Calculated properties

According to rev-vdW-DF2, the band of the rock of CH3 bonded to C (mixed with the rock of CH2 bonded to C and O; the 3rd highest in wavenumber of 3 such; 3 modes per cell) at the reacting site after the step O-H* + Hf(OEt)4 → O-Hf(OEt)3* + EtOH on α-cristobalite SiO2(101) with 4.9 single silanols per nm² (1.6 nm² cell) (remark: not checked against measurements; the product may have lower forms) has a surface-normal component of the infrared intensity per cell of 0.4 km/mol.